Simulation summary

Crystal & System & Functional & Remark & Distance from the vacant site to C (the 4 nearest C) [Å] \\
\hline
cubic diamond (carbon) & vacancy on the C sublattice, defect charge of +2 & DFT (r2SCAN) & a lower structure may have been missed; this charge state may not be the stable one & 1.69 \\